Calculated properties

r2SCAN+rVV10 on rescaled r2SCAN geometries run on ditantalum carbide (P-3m1), O bound to the Ta vacancy, O in a Ta vacancy surrounded by 5 Ta and 1 C, C host atoms displaced from ideal sites, vacancy creation included, O supplied by H₂O decomposition to H₂, removed Ta to pure Ta (remark: not checked against measurements) finished: solution energy without ZPE correction = 4.20 eV, E_sol incl. r2SCAN ZPE = 3.98 eV
r2SCAN-D4//ωB97X-D3(BJ) run on reactant complex of the gas-phase abstraction Rh(MeCp)(chd) + F → Rh(cyclo[CH2CHCHCHCHCH])(MeCp) + HF, doublet; chd: 1,3-cyclohexadiene (remark: not checked against measurements) finished: enthalpy relative to the separated reactants at 298 K = -256.5 kJ mol⁻¹
a mean-field microkinetic model on r2SCAN+rVV10//rev-vdW-DF2 (worse than guessing on published processes) run on thermal ALD of Rh on Rh(211) from Rh(EtCp)(chd), then O3, then H2, doses: 10 Pa for 2 s then 100 Pa for 10 s then 100 Pa for 10 s, with 5 s purges, chd: 1,3-cyclohexadiene (remark: this model missed its lab check; every site acts as a step edge in the model; the precursor already loosens a ligand as it lands; the model has no sink for the precursor's carbon, so any that stays limits growth; no sign that the precursor is stable; saturation is unsure, as dense layers rebuild the surface; the slab's lower magnetic state isn't used) finished: atomic layer deposition window, upper temperature (scanned 50–400 °C) = 400 °C
GGA-PBEsol run on vacant Al site on the Al/Ru-terminated (110) facet of Ru₂Al₃ (structure type Os₂Al₃), ideal bulk-truncated surface (remark: not checked against measurements; its lowest form is Ru vacancy plus Ru on Al's site; this ideal face wouldn't be stable in equilibrium; uses lower magnetic states in which it wasn't relaxed) finished: effective formation energy (stoichiometric bulk reference, 300 °C) = 1.60 eV
r2SCAN+rVV10 run on hydroxylated (101) face of α-cristobalite SiO₂ with 4.9 OH nm⁻² present as single silanols, band of the skeletal bend at CH bonded to two C and Hf (mixed with the bend of CH bonded to two C and Hf; skeletal bend at Hf bonded to six C and two O; the highest in wavenumber of 3 such; one mode per cell) at the reacting site after the step O-H* + Hf(MeCp)2Me(OMe) → O-Hf(MeCp)Me(OMe)* + MeCpH, 1.6 nm² supercell (remark: such values missed their lab check in r2SCAN+rVV10; the product may have lower forms) finished: ν̃_harm = 872 1/cm
r2SCAN+rVV10 run on a single Re adatom on bare WC(0001), ending in W, unreacted with the surface (remark: this method missed its lab check) finished: atomic binding energy to the surface, referenced to the atom in vacuum (positive if bound) = 6.27 eV
r²SCAN run on trinickel silicide (Pm-3m), Ti solute, chemical-potential range limited by precipitation of the pure elements or by vacancies forming spontaneously, without other compounds as competing phases (remark: this method missed its lab check; this route is in doubt) finished: Ni-rich equilibrium activation enthalpy of diffusion via V_Ni, with its most stable site as the zero of energy = 4.05 eV, Q (V_Ni mechanism, equilibrium, Si-rich, from the most stable site) = 1.96 eV
rev-vdW-DF2 run on Ni(CH2CHCH) adsorbed on Al/Ni-terminated NiAl(110) precovered with 6.4 Al(CH3) per nm², 0.94 nm² cell (remark: this method missed its lab check on clean surfaces; the layer rearranges into a higher form than its reference, and a lower one may exist; an adsorbed state may be short-lived; it binds differently on the clean surface) finished: shift in adsorption energy vs. the clean surface (positive if weaker) = 0.31 eV